Calculated properties

## monoclinic ZrO2 (P21/c), vacancy of O next to a vacancy of O, charge +1, spin 1/2, on the O site with 4 Zr at a mean 2.21 Å and the O site with 3 Zr at a mean 2.09 Å, about C1 symmetry, nucleus: Zr with 5 O at 2.03 to 2.23 Å, 3.47 Å from the atom with the most spin
PBEsol on HSE06 geometries results
remark: not checked against measurements
CQ(⁹¹Zr): -45.5 MHz